Calculated properties

Compound	Space group	Theory	avg. NN distance at the Ge site (5 neighbors) [angstrom]
ordered Hf0.5Zr0.5GeO4	Cm	r²SCAN	1.890
Ge3 Hf1 O8	Pm	PBEsol	1.853